Li7Ba6Cu3MgGe4Si2S24 (space group P2)
functional: r2SCAN
formation energy per atom: -1.35 eV atom⁻¹